t-phase ZrO2 (P42/nmc) doped with 3.12% Sc (cation-site basis) and 1.56% F (anion-site basis), stress-free, one quasi-random Zr31ScO63F cell / r²SCAN+rVV10 / effective coordination number of fluorine: 3.0 / average first-shell bond length of F: 2.235 Å
Al/F co-substituted polar orthorhombic ZrO2, Al at 3.12% of the cation sublattice and F at 1.56% of the anion sublattice, stress-free, one quasi-random Zr31AlO63F cell / r²SCAN+rVV10 / effective coordination number of fluorine: 1.6 / average first-shell bond length of F: 2.053 Å
Y/F co-substituted polar orthorhombic HfO2, Y at 6.25% of the cation sublattice and F at 3.12% of the anion sublattice, stress-free, one quasi-random Hf30Y2O62F2 cell / r²SCAN+rVV10 / effective coordination number of fluorine: 3.0 / average first-shell bond length of F: 2.203 Å
monoclinic ZrO2 of space group P21/c doped with La at a 3.12% cation-site fraction and F at a 1.56% anion-site fraction, stress-free, one quasi-random Zr31LaO63F cell / r²SCAN+rVV10 / effective coordination number of fluorine: 2.7 / average first-shell bond length of F: 2.235 Å